First-principles data

At the r2SCAN-D4//ωB97X-D3(BJ) level, gaseous CrH (name: chromium monohydride) (remark: not checked against measurements; a ground state's spin is unsure) shows an adiabatic electron affinity of 0.37 eV and a first VDE of the corresponding monoanion of 0.39 eV.

According to CCSD(T)//ωB97X-D3(BJ), gaseous Si(SiH3)F3 (name: trifluoro(silyl)silane) (remark: not checked against measurements; the ion is at best metastable) has an adiabatic electron affinity of -0.11 eV and a first VDE of the corresponding monoanion of 1.39 eV.

According to r2SCAN-D4//ωB97X-D3(BJ), gaseous Mg(O2CH)2 (name: bis(formato)magnesium) (remark: not checked against measurements; the ion is at best metastable) has an adiabatic electron affinity of 0.21 eV and a first VDE of the corresponding monoanion of 1.10 eV.

According to ωB97M-V//ωB97X-D3(BJ), gaseous InCl(NiPr2) (name: chloro(diisopropylamido)indium) (remark: not checked against measurements) has an adiabatic electron affinity of 2.55 eV.

According to PBE0-D3(BJ)//ωB97X-D3(BJ), gaseous PhCOOH (name: benzoic acid) (remark: this method's mean absolute error is over its lab check's limit) has an adiabatic electron affinity of 0.27 eV.

According to ωB97M-V//ωB97X-D3(BJ), gaseous Ni(MeCp)2 (name: bis(methylcyclopentadienyl)nickel) (remark: not checked against measurements) has an adiabatic electron affinity of 0.58 eV.

At the r2SCAN-D4//ωB97X-D3(BJ) level, gaseous SeOCl (name: chlorooxoselenium) (remark: this method's mean absolute error is over its lab check's limit; a ground state's spin is unsure) shows an adiabatic electron affinity of 2.08 eV.

According to r2SCAN-D4//ωB97X-D3(BJ), gaseous FeO(OH)2 (name: dihydroxooxoiron) (remark: not checked against measurements; the double hybrid and the other functionals disagree) has an adiabatic electron affinity of 2.09 eV.

At the r2SCAN-D4//ωB97X-D3(BJ) level, gaseous Si(CF3)4 (name: tetrakis(trifluoromethyl)silane) (remark: this method's mean absolute error is over its lab check's limit) shows an adiabatic electron affinity of 1.48 eV.

At the B2GP-PLYP-D3(BJ)//ωB97X-D3(BJ) level, gaseous BH (name: boron monohydride) (remark: not checked against measurements; more diffuse functions might bind the anion more) shows an adiabatic electron affinity of 0.15 eV and a first VDE of the corresponding monoanion of 0.14 eV.

At the PBE0-D3(BJ)//ωB97X-D3(BJ) level, gaseous SiH3(OAc) (name: (acetato)silane) (remark: not checked against measurements; the ion is at best metastable) shows an adiabatic electron affinity of -0.45 eV and a first VDE of the corresponding monoanion of 1.47 eV.

According to ωB97M-V//ωB97X-D3(BJ), gaseous hfac (name: the neutral radical of the hexafluoroacetylacetonato ligand) has an adiabatic electron affinity of 4.00 eV.

According to ωB97M-V//ωB97X-D3(BJ), gaseous InCl(OSiH3) (name: chloro(siloxo)indium) (remark: not checked against measurements) has an adiabatic electron affinity of 3.32 eV.

At the CCSD(T)//ωB97X-D3(BJ) level, gaseous ZnEtF (name: ethylfluorozinc) (remark: not checked against measurements; the ion is at best metastable; a dipole-bound anion wouldn't show in this basis) shows an adiabatic electron affinity of -0.05 eV.

At the PBE0-D3(BJ)//ωB97X-D3(BJ) level, gaseous CuCp(NH3) (name: ammine(cyclopentadienyl)copper) (remark: not checked against measurements; more diffuse functions might bind the anion more) shows an adiabatic electron affinity of 0.25 eV and a first VDE of the corresponding monoanion of 0.26 eV.

At the CCSD(T)//ωB97X-D3(BJ) level, gaseous SbH2(vinyl) (name: dihydrido(vinyl)antimony) (remark: not checked against measurements; the ion is at best metastable) shows an adiabatic electron affinity of -0.48 eV and a first VDE of the corresponding monoanion of 0.48 eV.